Calculated properties

(101) surface of α-cristobalite SiO2 with 4.9 Q³ silanols/nm², band of the O-H stretch of hydrogen-bonded OH bonded to Si (the higher in wavenumber of 2 such; one mode per cell) at the reacting site before the step O-Ru(C5H5)(CO)2* + H2O → O-Ru(OH)(CO)2* + CpH (earlier: RuCpEt(CO)2 binds at O-H and loses Et as C2H6), 1.6 nm² cell / PBEsol (remark: such values missed their lab check in r2SCAN+rVV10) / band position (harmonic approximation) 3390 cm⁻¹
ferroelectric orthorhombic HfO2, Si_{Hf}-Zr_{Hf}, charge -1, C1 symmetry, local vibrational mode: the only one, mainly a stretch of O-Si / RPBE at r²SCAN's lattice (remark: its lab check passed, but had no case like this; may lie within the host's longitudinal optical band) / harmonic wavenumber ν̃ 781 cm⁻¹
α-Al2O3 (R-3c), C on Al's site next to Y on Al's site, charge -1, C1 symmetry, local vibrational mode: the 2nd highest of 2 found about its light atoms / HSE06 at r²SCAN's lattice (remark: its lab check passed, but had no case like this; the structure may be metastable in r2SCAN; may lie within the host's longitudinal optical band) / harmonic wavenumber ν̃ 936 cm⁻¹
InGaZnO4 (P2/m), Ga_{Zn}-O_{i}, Ga and Zn ordered in rows, charge -1, C1 symmetry, further mode above the host's phonon bands: the only one calculated, largest on an O with 2 Ga and 1 Zn as neighbours / r2SCAN (remark: the defect has a further local mode, which wasn't calculated) / harmonic wavenumber ν̃ 848 cm⁻¹
H–Si(100)(2×1) with one Si–H bond per dimer atom, band of the rock of CH3 bonded to C (mixed with the C-C stretch of CH3 bonded to C; the 3rd highest in wavenumber of 5 such; 5 modes per cell) at the reacting site after the step Si-H* + Mo(NtBu)2(NMe2)2 → Si-Mo(NtBu)2(NMe2)* + HNMe2, 1.2 nm² cell / PBEsol (remark: the product may have lower forms) / intensity-weighted band centre (harmonic) 900 cm⁻¹